DFT results

compound & symmetry & theory & result \\
\hline
orthorhombic Ga3Zr2Lu & #63 & r2SCAN & enthalpy of formation -0.69 eV atom⁻¹ \\
orthorhombic NiFeGe & #63 & r2SCAN & magnetic moment 0.88 μ_B/atom \\